First-principles data

PBEsol run on VTaCu6Te8 (space group P-4m2), neutral Ta_Te center (next to 3 Cu and 1 Ta), 32-atom cell finished: computed HOMO-LUMO energy gap ΔEHL = 0.186 eV
HSE06 run on In7P3As3Sb (space group Imm2), Se_P center (site 2 of 3), 1 in 6 finished: computed HOMO-LUMO energy gap ΔEHL = 0.000 eV
LDA run on Al7P2As3Sb2 (space group R3m), neutral Al interstitial, 56-atom cell finished: computed HOMO-LUMO energy gap ΔEHL = 0.000 eV
LDA run on CaSb7Te6 (space group Pm), close pair finished: computed HOMO-LUMO energy gap ΔEHL = 0.000 eV
HSE06 run on UCaLiF8 (space group I-4), O_F center (3-fold site), 6.25% O finished: computed HOMO-LUMO energy gap ΔEHL = 3.136 eV, total spin moment per cell = 1 Bohr magnetons, maximum local spin moment = 0.860 Bohr magnetons
r²SCAN run on Nb7TaAs3P5 (space group C2), neutral V_Nb center (site 1 of 4), 32-atom cell finished: computed HOMO-LUMO energy gap ΔEHL = 0.000 eV
RS-DDH run on AuCoO2 (space group P63/mmc), Ni substituting for Co, 1 in 8 finished: computed HOMO-LUMO energy gap ΔEHL = 0.000 eV, total spin moment per cell = 1 Bohr magnetons, maximum local spin moment = 1.362 Bohr magnetons
GFN1-xTB (tight binding) run on ordered Ge0.6Si0.4 (space group C2/c), neutral V_Ge center (site 3 of 3), 50-atom cell finished: computed HOMO-LUMO energy gap ΔEHL = 0.000 eV
PBEsol+D3(BJ) run on CuSrAs (space group P63/mmc) finished: computed HOMO-LUMO energy gap ΔEHL = 0.000 eV
HSE06 run on Ga4P2AsSb (space group P2221), N_P center (site 1 of 2), 1 in 8 finished: computed HOMO-LUMO energy gap ΔEHL = 0.373 eV
HSE06 run on Ta6BaO16 (space group Amm2), Ru_Ta center (site 4 of 4), 16.7% Ru (remark: doubtful: the moment doesn't fit the electron count, so bands are partly filled on this k-mesh) finished: computed HOMO-LUMO energy gap ΔEHL = 0.000 eV, total spin moment per cell = 1.667 Bohr magnetons, maximum local spin moment = 0.912 Bohr magnetons
PBEsol run on CuLi5O4 (space group C2/m), neutral V_Cu center, 40-atom cell finished: computed HOMO-LUMO energy gap ΔEHL = 0.000 eV